formula, space group, functional, remark, mixing enthalpy with respect to Pmm2 V2Pt3Pd and Pmm2 V2Ni3Pd [meV/atom]
V2NiPt2Pd, #25, r²SCAN+rVV10, doubtful: it includes the strain energy of another functional's geometry, -19.62